| crystal | space group | functional | average distance between each Rb atom and its closest neighbour [Å] |
|---|---|---|---|
| Cs2Rb2TeHI | Imm2 | HSE | 2.920 |